Calculated properties

Task: estimate the r²SCAN, harmonic result for F13Na5Zr2 (C2/m, no. 12).
Answer: r²SCAN maximum phonon frequency ω_max 599 cm-1, lowest phonon frequency at cell-doubling wave vectors from r2SCAN (negative values denote imaginary modes) 26 cm-1, upper edge divided by lower edge of the lowest-frequency gap in the r2SCAN phonon spectrum (set to 1 without a gap) 1 and CV per unit volume at 298 K (r²SCAN, harmonic) 2.699 MJ/(m³·K)

Q: What does revTPSS give for La6Si2Zn (Immm, no. 71)?
A: The net spin moment is 0.00 μB per atom.